DFT results

## amorphous Ge37As28Sb5Se30
r²SCAN with HSE06's shift results
remark: a learned potential made the glass
RI at 1550 nm: 4.134

## amorphous Al56Nb44 oxide
r²SCAN with HSE06's shift results
remark: a learned potential made the glass
calculated Tauc gap: 4.50 eV
RI at 633 nm: 1.938

## amorphous S₇₄As₂₆
r²SCAN with HSE06's shift results
remark: a learned potential made the glass; this method failed a lab check: Tauc gap, between like materials
calculated Tauc gap: 2.12 eV

## amorphous Zn₀.₅In₀.₃₂Ga₀.₁₈O₁.₂₅
r²SCAN with HSE06's shift results
remark: a learned potential made the glass
RI at 633 nm: 2.073

## amorphous HfO₂-Al₂O₃-MgO (molar ratio 79.8:12.4:7.9)
r²SCAN with HSE06's shift results
remark: a learned potential made the glass
calculated Tauc gap: 5.71 eV
RI at 633 nm: 1.991

## amorphous Fe₆₀Co₂₆Nb₁₄
r2SCAN meta-GGA results
remark: a learned potential made the glass
density: 8.169 g cm⁻³
average number of nearest neighbors per atom: 12.7
average bond length: 2.631 Å
energy of formation from the elements: 0.0988 eV atom⁻¹

## amorphous Al₂O₃-ZnO-SnO₂ (molar ratio 25:48.8:26.2)
r²SCAN+rVV10 results
remark: a learned potential made the glass
density: 5.012 g cm⁻³
elastic modulus: 125 GPa
mean coordination of the cations: 4.78
average bond length: 1.941 Å
energy of formation from the elements: -2.30 eV atom⁻¹

## amorphous Al₂O₃-ZrO₂-La₂O₃-Sc₂O₃ (molar ratio 27.8:49.6:14.3:8.3)
r2SCAN meta-GGA results
remark: a learned potential made the glass
ε_s: 17.9

## amorphous SiO₂-Al₂O₃-ZrO₂ (molar ratio 64:14.3:21.7)
r²SCAN+rVV10 results
remark: a learned potential made the glass
density: 3.013 g cm⁻³
elastic modulus: 87.2 GPa
mean coordination of the cations: 4.43
average bond length: 1.790 Å
energy of formation from the elements: -3.12 eV atom⁻¹

## amorphous Se₅₈Ge₂₄Sb₁₀Ga₈
a learned potential results
density: 4.707 g cm⁻³
number density: 35.00 atoms/nm³
average number of nearest neighbors per atom: 2.888

## amorphous Te₄₀S₂₅Sb₂₄Ge₁₁
r²SCAN with HSE06's shift results
remark: a learned potential made the glass; this method failed a lab check: Tauc gap, between like materials
calculated Tauc gap: 0.959 eV

## amorphous B₂O₃/Y₂O₃-doped SiO₂ (7.4 mol% B₂O₃ and 6.2 mol% Y₂O₃)
r2SCAN meta-GGA results
remark: a learned potential made the glass
ε_s: 5.07

## amorphous Hf72Ta28 oxide
r²SCAN with HSE06's shift results
remark: a learned potential made the glass
calculated Tauc gap: 5.00 eV
RI at 633 nm: 2.100

## amorphous Co₇₀B₂₅Hf₅
r2SCAN meta-GGA results
remark: a learned potential made the glass
density: 8.861 g cm⁻³
average number of nearest neighbors per atom: 11.9
average bond length: 2.405 Å
energy of formation from the elements: -0.0501 eV atom⁻¹

## amorphous Si₀.₆₂Al₀.₃₂Sr₀.₀₆O₀.₆₆N₀.₇₅
r²SCAN with HSE06's shift results
remark: a learned potential made the glass
calculated Tauc gap: 4.98 eV
RI at 633 nm: 1.842

## amorphous B₀.₆₃Ca₀.₃₇O₀.₈₉N₀.₂₈
r²SCAN with HSE06's shift results
remark: a learned potential made the glass
calculated Tauc gap: 4.91 eV
RI at 633 nm: 1.724